{"formula": "CH2C* dissociation into CH2* and C* on the Co/Si-terminated CoSi(100) surface", "xc": "harmonic transition-state theory on rev-vdW-DF2", "remark": "this method missed its lab check on barriers; the surface itself rearranges", "log10 of the backward rate constant in site⁻¹ s⁻¹ at 300 °C and unit coverages": 5.2}